Calculated properties

According to r2SCAN meta-GGA, Ru1 Si2 (space group No. 64) (temperature: 300) has a phonon thermal conductivity along the c axis at room temperature from r2SCAN Boltzmann transport calculations of 18.79 W/m·K.